Computed values

| Formula | Space group | System | Theory | Remark | Result | observed |
|---|---|---|---|---|---|---|
| V₂SbTeS | P2₁/m | - | PBEsol | - | lattice parameter a 6.592 Å; lattice parameter b 3.310 Å; c lattice constant 9.030 Å; interaxial angle β in the conventional cell 106.8 degrees | - |
| ordered AlP₀.₇₅As₀.₂₅ | Pm | - | r²SCAN | - | lattice parameter a 6.403 Å; lattice parameter b 3.898 Å; c lattice constant 6.748 Å | - |
| Cu3Pt | Pm-3m | - | PBE | - | lattice parameter a 3.728 Å | a = 3.682 Å (ordered Cu3Au type) |
| ordered In₀.₅Al₀.₅P | P4̄m2 | tin-on-indium substitution, dopant: Sn, 10% | PBEsol | - | lattice parameter a 3.998 Å; c lattice constant 5.692 Å; mean dopant–neighbour distance over the 4 closest atoms 2.537 Å; relative change in volume per atom 0.039 % | - |
| In2SeS | Pm | - | r²SCAN+D3(BJ) | - | lattice parameter a 6.828 Å; lattice parameter b 3.946 Å; c lattice constant 16.73 Å; crystallographic density Dx 5.023 g/cm3; mean nearest-neighbour (NN) spacing 2.555 Å; interaxial angle β in the conventional cell 90.55 degrees | - |
| ordered LiMg₀.₇₅Cd₀.₂₅ | R3̄m | zinc-on-magnesium substitution (8-fold site), 1 out of 12 | r²SCAN | - | lattice parameter a 4.724 Å; c lattice constant 23.16 Å; mean dopant–neighbour distance over the 8 closest atoms 2.804 Å; relative change in volume per atom -2.232 % | - |
| tungsten trioxide (WO₃) | P2₁/c | - | PBEsol | doubtful | lattice parameter a 5.363 Å; lattice parameter b 5.313 Å | - |
| Rb3NbO8 | I-42m | P substituting for O (site 1 of 2), 1 in 16 | r²SCAN | - | lattice parameter a 7.241 Å; c lattice constant 8.119 Å; average nearest-neighbor distance at the doped site 1.646 Å; relative change in volume per atom 5.858 % | - |